DFT results

Formula	Symmetry	System	Method	Average isomer shift relative to Ru metal [mm/s]
tetragonal Ru₅CoV₄	P4/mmm, tetragonal	99Ru Mössbauer resonance	r2SCAN	0.03